Formula & Space group & Case & Method & Remark & Result \\
\hline
InAlSiSe4 & I222 & - & HSE06 & - & magnetic moment 0.00 μ_B/atom \\
CaHf₄Pd₃(001) surface & P4/mmm, No. 123 & - & r2SCAN & - & workfunction 1.98 eV \\
Si:O (thickness 4 µm, background doping 5e14 cm⁻³) & - & - & PBE plus HSE06's difference at one k-point, with HSE06 band edges & - & first level above the valence band edge 0.838 eV; depth of the last defect level below the CBM 0.317 eV \\
AgBr₃Cs₂ & Pnma, No. 62 & - & r2SCAN+rVV10 & - & volumetric mass density 4.46 g/cm3; energy relative to competing phases 3 meV/atom; cohesive energy 3.05 eV per atom \\
Ba₂Ru(331) surface & Fm-3m, No. 225 & - & r2SCAN+rVV10 & perhaps lowered by a distortion & surface energy γ 0.43 J/m2 \\
Zr5Ni2 & Cmmm & (010) surface, no spin & r2SCAN & - & surface energy γ 1.58 J/m2 \\
CSn₂Ta₂ & P-3m1, No. 164 & - & PBEsol & - & magnetic moment 0.00 μ_B/atom \\
Be₂Re & Fd-3m, No. 227 & - & PBE & - & magnetic moment 0.00 μ_B/atom \\
rhombohedral LAO & - & - & r2SCAN+rVV10 & - & magnetic moment 0.00 μ_B/atom \\
HgLu₂S₄ & P-1, No. 2 & - & r2SCAN+rVV10 & - & formation energy from the elements -1.70 eV per atom \\
Ca₃Li₂S₄ & P6₃mc, No. 186 & - & HSE06 & - & calculated minimum vertical gap between the valence and conduction bands 4.56 eV \\
ArBaO₂Tl₂ & R-3m, No. 166 & - & HSE06 & - & calculated band gap 2.91 eV \\
Ba₂HP₂Pd₂ & P2₁, No. 4 & - & r2SCAN & - & formation energy from the elements -0.86 eV per atom \\
CuSr & P6₃/mmc, No. 194 & - & PBE & - & formation energy from the elements -0.11 eV per atom \\
K₂S₄Zn₃ & Ibam, No. 72 & ion: Zn, by: vacancy, directions: 1 & r2SCAN (on a learned potential's structures, which DFT didn't relax again where its forces were small, with any size correction from that potential's own relaxations) & - & Zn migration energy Em (vacancy mechanism) 0.41 eV \\
InLaNi₄ & Cmmm, No. 65 & Hᵢ center & r2SCAN & - & E_bind (single H interstitial) 0.32 eV; relaxation volume of one H interstitial 3.8 Å³; total magnetic moment of the cell with one extra H atom relative to the pristine cell 0.00 μ_B \\